First-principles data

amorphous InGaZnO4 of low density (4.75 g/cm³), O atom (bonded to 2 In and 1 Ga; 3.99 Å from the defect) at an O vacancy holding two H (charge +2; as one H on metal and a hydroxyl; the missing O was bonded to 1 Ga and 2 Zn; nearest metals Ga at 1.8 Å, Zn at 2.5 Å, Zn at 2.8 Å, In at 3.1 Å and Ga at 3.7 Å); LAK on r²SCAN geometries (remark: such values missed their lab check; a learned potential made the glass); quadrupole coupling C_Q of ¹⁷O: 4.08 MHz